Task: estimate the MEAM (force field) result for Pd₃V [P6₃/mmc] (under biaxial strain of +1.5% in the (0001) plane, other dimensions fixed).
Answer: energy relative to the unstrained structure 9.581 meV per atom and average in-plane stress (tensile positive) 6.733 GPa